Computed values

Task: estimate the HSE06 on r2SCAN geometries result for an O atom (neighbours Ga at 1.84 Å (which has 3 O), Ga at 1.87 Å (4 O), In at 2.34 Å (5 O); 2.59 Å from the defect) at an O vacancy holding two H (charge 0; as two H on metals; the missing O was bonded to 2 In, 1 Ga and 1 Zn; nearest metals In at 2.0 Å, Ga at 2.3 Å, In at 2.5 Å, Zn at 2.5 Å and Zn at 3.4 Å) in amorphous InGaZnO4 of low density (4.75 g/cm³) (remark: such values missed their lab check; a learned potential made the glass).
Answer: NQCC C_Q for ¹⁷O 5.36 MHz and quadrupolar asymmetry parameter η$_{Q}$ 0.42